Calculated properties

layered hexagonal (held flat) AlN with Ca on 8.33% of the cation sites and Sn on 8.33% of the cation sites, stress-free, one quasi-random Al40Ca4Sn4N48 cell
functional: r2SCAN+rVV10
effective coordination number of N: 4.3
mean bond length of N: 1.978 Å

zinc blende GaN with Sr on 16.7% of the cation sites and Ti on 16.7% of the cation sites, stress-free, one quasi-random Ga32Sr8Ti8N48 cell
functional: r2SCAN+rVV10
effective coordination number of N: 3.4
mean bond length of N: 1.962 Å

B3-type AlN with cation-site occupancies of 25% Mg and 25% Sn, stress-free, one quasi-random Al24Mg12Sn12N48 cell
functional: r2SCAN+rVV10
effective coordination number of N: 3.8
mean bond length of N: 1.969 Å

wurtzite Al0.67Sc0.33N co-doped with Hf on 8.33% of cation sites and C on 8.33% of anion sites, stress-free, one quasi-random Al28Sc16Hf4C4N44 cell
functional: r2SCAN+rVV10
effective coordination number of N: 3.8
mean bond length of N: 1.970 Å
effective coordination number of C: 4.1
mean bond length of C: 2.052 Å

B1-phase GaN with Zn occupying 12.5% and Sn occupying 12.5% of cation sites, stress-free, one quasi-random Ga36Zn6Sn6N48 cell
functional: r2SCAN+rVV10
effective coordination number of N: 5.9
mean bond length of N: 2.131 Å

layered hexagonal phase of GaN containing calcium at 12.5% and germanium at 12.5% of the cation sites, constrained to stay flat, stress-free, one quasi-random Ga36Ca6Ge6N48 cell
functional: r2SCAN+rVV10
effective coordination number of N: 3.6
mean bond length of N: 1.975 Å

layered hexagonal phase of AlN containing zinc at 12.5% and tin at 12.5% of the cation sites, constrained to stay flat, stress-free, one quasi-random Al36Zn6Sn6N48 cell
functional: r2SCAN+rVV10
effective coordination number of N: 4.2
mean bond length of N: 1.969 Å

nonpolar layered hexagonal Al0.67Sc0.33N with its layers held flat and silicon substituting for 4.17% of the cations and carbon for 4.17% of the anions, stress-free, one quasi-random Al30Sc16Si2C2N46 cell
functional: r2SCAN+rVV10
effective coordination number of N: 4.4
mean bond length of N: 2.004 Å
effective coordination number of C: 4.7
mean bond length of C: 2.012 Å

B3-type AlN with cation-site occupancies of 25% Mg and 8.33% W, stress-free, one quasi-random Al32Mg12W4N48 cell
functional: r2SCAN+rVV10
effective coordination number of N: 3.7
mean bond length of N: 1.919 Å

layered hexagonal (held flat) GaN with Zn on 8.33% of the cation sites and Si on 8.33% of the cation sites, clamped to the wurtzite phase's (0001) plane at 0% biaxial strain, one quasi-random Ga40Zn4Si4N48 cell
functional: r2SCAN+rVV10
effective coordination number of N: 3.1
mean bond length of N: 1.841 Å